{"compound": "intermetallic CaMgPd2Ga2", "space_group": "P-3m1", "method": "DFT (r2SCAN)", "mean atomic volume [A^3/atom]": 19.0}
{"compound": "ordered Ga0.5Al0.5P", "space_group": "P3m1", "system": "+3% uniaxial strain parallel to [11-20]", "method": "MACE-MPA-0 (machine-learned potential)", "mean atomic volume [A^3/atom]": 21.2}
{"compound": "ordered Mg0.25Cd0.75Te", "space_group": "P3m1", "system": "+1% uniaxial strain parallel to [1-100]", "method": "DFT (r2SCAN)", "mean atomic volume [A^3/atom]": 35.0}
{"compound": "ordered InAs0.8Sb0.2", "space_group": "R3m", "system": "pressure: 1.5 GPa", "method": "DFT (r2SCAN)", "mean atomic volume [A^3/atom]": 29.0}
{"compound": "intermetallic Zn3PdAg", "space_group": "C2/c", "method": "DFT (r2SCAN)", "mean atomic volume [A^3/atom]": 14.7}
{"compound": "ordered Ba0.5Sr0.5Al2S2Se2", "space_group": "C222", "system": "pressure: 4 GPa", "method": "HSE12", "mean atomic volume [A^3/atom]": 24.0}
{"compound": "ordered Zn0.4Cd0.6Se0.2S0.8", "space_group": "Cm", "method": "optPBE-vdW", "mean atomic volume [A^3/atom]": 24.5}
{"compound": "scandium niobium selenide Sc4Nb3Se", "space_group": "Cmmm", "method": "rev-vdW-DF2", "mean atomic volume [A^3/atom]": 20.8}
{"compound": "platinum nickel germanide PtNiGe", "space_group": "P4/nmm", "method": "DFT-PBEsol", "mean atomic volume [A^3/atom]": 13.4}
{"compound": "ordered AlP0.5Sb0.5", "space_group": "Pmc21", "system": "+2.4% uniaxial strain parallel to [001]", "method": "MACE-MPA-0 (machine-learned potential)", "mean atomic volume [A^3/atom]": 25.1}
{"compound": "intermetallic Ag8Al", "space_group": "I4/mmm", "system": "+1.5% biaxial strain parallel to (110)", "method": "GFN1-xTB (tight binding)", "mean atomic volume [A^3/atom]": 18.6}
{"compound": "In6Te3Se2S", "space_group": "P1", "method": "HSE06+D3(BJ)", "remark": "doubtful: it relaxed to a cell whose proportions differ from the given one's by over 8%", "mean atomic volume [A^3/atom]": 27.2}